ZnEt2 adsorbed on fluorinated monoclinic HfO2(001), with 7.6 bridging F per nm², coverage 0.95 per nm², intact
functional: rev-vdW-DF2//r²SCAN+rVV10
remark: not checked against measurements; one of several forms of this termination; the surface is metastable, as it has a lower form
adsorption energy E_ads (negative = exothermic): -0.87 eV